First-principles data

compound & space group & case & functional & result \\
\hline
MgZrGa₆ & No. 123 & V_Zr× defect, 32-atom simulation cell & GGA-PBEsol & average DOS within approximately ±0.4 eV of the Fermi level 0.391 states/eV per atom \\
Sc₅Sn₃ & No. 193 & Hᵢ× defect, 32-atom simulation cell & GGA-PBEsol & average DOS within approximately ±0.4 eV of the Fermi level 0.731 states/eV per atom \\
Ti₃CrC₄ & No. 166 & - & MVS & average DOS within approximately ±0.4 eV of the Fermi level 0.323 states/eV per atom; spin polarization near EF 46.53 %; largest on-site spin moment 1.869 μB \\
Nb₂Ge & No. 140 & - & GGA-PBEsol & average DOS within approximately ±0.4 eV of the Fermi level 0.712 states/eV per atom \\